Simulation summary

formula, space group, theory, result
LaPdZnAl₂, Imm2, r2SCAN meta-GGA, elastic constant (C44) 46.7 GPa; elastic constant (C55) 36.3 GPa; elastic constant (C66) 25.4 GPa
Y3Pt4Zn4, Immm, r2SCAN meta-GGA, elastic constant (C44) 23.0 GPa; elastic constant (C55) 15.0 GPa; elastic constant (C66) 63.7 GPa
GaRuF6, R-3, r2SCAN meta-GGA, elastic constant (C11) 87.0 GPa; elastic constant (C12) 0.1 GPa; elastic constant (C13) 43.5 GPa; elastic constant (C33) 113 GPa; elastic constant (C44) 66.3 GPa; elastic constant (C14) -31.8 GPa
WMoTe3Se, P3m1, r²SCAN+rVV10, elastic constant (C11) 149 GPa; elastic constant (C12) 32.4 GPa; elastic constant (C13) 11.5 GPa; elastic constant (C33) 45.6 GPa; elastic constant (C44) 17.9 GPa; elastic constant (C14) 0.0 GPa
Ba₂PtSb₂, C2/m, r²SCAN+rVV10, elastic constant (C46) 1.6 GPa
Y5Ir2, C2/c, r2SCAN meta-GGA, elastic constant (C44) 36.0 GPa; elastic constant (C55) 33.4 GPa; elastic constant (C66) 13.5 GPa; elastic constant (C15) 1.1 GPa; elastic constant (C25) -4.4 GPa; elastic constant (C35) -1.8 GPa
Sr₂AuAl₇, P4mm, r2SCAN meta-GGA, elastic constant (C11) 107 GPa; elastic constant (C12) 37.5 GPa; elastic constant (C13) 48.4 GPa; elastic constant (C33) 118 GPa; elastic constant (C44) 48.4 GPa; elastic constant (C66) 42.2 GPa
CsUTiTe₅, Pmma, r²SCAN+rVV10, elastic constant (C44) 12.4 GPa; elastic constant (C55) 23.2 GPa; elastic constant (C66) 9.0 GPa
Y₂CuSi, Amm2, r2SCAN meta-GGA, elastic constant (C11) 141 GPa; elastic constant (C12) 54.6 GPa; elastic constant (C13) 50.9 GPa; elastic constant (C22) 127 GPa; elastic constant (C23) 47.0 GPa; elastic constant (C33) 126 GPa
BiSn₄Te₂Se, P2/m, r²SCAN+rVV10, elastic constant (C11) 76.2 GPa; elastic constant (C12) 34.2 GPa; elastic constant (C13) 39.1 GPa; elastic constant (C22) 78.3 GPa; elastic constant (C23) 44.6 GPa; elastic constant (C33) 69.9 GPa
Cs₂TeOF₄, Cmcm, r2SCAN meta-GGA, elastic constant (C11) 42.7 GPa; elastic constant (C12) 11.9 GPa; elastic constant (C13) 25.4 GPa; elastic constant (C22) 24.0 GPa; elastic constant (C23) 11.1 GPa; elastic constant (C33) 44.0 GPa
SrCa₃Cu, P2₁/m, r2SCAN meta-GGA, elastic constant (C46) 1.2 GPa